Computed values

| Crystal | Symmetry | Functional | Magnetization M [μ_B/atom] |
|---|---|---|---|
| orthorhombic Ag2AlBS4 | P222_1 | DFT (r2SCAN) | 0.00 |